Computed values

compound, symmetry, case, method, z_max − z_min of the non-H nuclei in the slab [Å], closest contact distance among atoms other than hydrogen [Å]
ordered Si0.5Ge0.25Sn0.25, Fmm2, "(110) surface, 13.0 Å film, hydrogen-capped", r2SCAN, 12.30, 2.344
SnGe5, Cmc2_1, "(110) surface, 12.3 Å film, hydrogen-capped", r2SCAN, 10.23, 2.439